Computed values

Crystal & Space group & Case & Theory & Remark & Result \\
\hline
NbRuRhAl (110) surface & P4mm, No. 99 & 8.5 Å thick & rVV10 & - & electron work function 4.6 eV \\
HfVSi & Fmmm, No. 69 & - & SOGGA & - & electronic DOS in a window of about ±0.4 eV centered on the Fermi energy 0.585 states/eV per atom \\
MgCdS2 & Cm & (010) surface, 4.1 Å film & LDA & - & electron affinity χ 3.5 eV \\
SrPdAgAs$_2$ (100) surface & P4/nmm, No. 129 & 8.8 Å thick & r2SCAN & - & electronic DOS in a window of about ±0.2 eV centered on the Fermi energy 0.334 states/eV per atom \\
Ti$_6$GaC & R$\bar{3}$, No. 148 & P dopant on a C site (PC), 1 in every 4 substituted & PET-OMat-S (machine-learned potential) & - & substitution energy E$_{sub}$ 0.9 eV \\
HfTaS2Se2 & Cm & - & HSE06+D3(BJ) & doubtful: it includes the strain energy of another functional's geometry & E$_f$ -1.3 eV/atom \\
BaNiSi (100) surface & P4/nmm, No. 129 & 8.0 Å thick & r2SCAN & - & mean nearest-neighbor separation 2.543 angstrom; slab thickness d between the centres of the outermost atoms 6.359 angstrom; shortest interatomic distance 2.210 angstrom \\
4H-Ge & P63/mmc & (10-11) surface, 7.6 Å film, hydrogen-capped & PBEsol & - & electron affinity χ 3.5 eV \\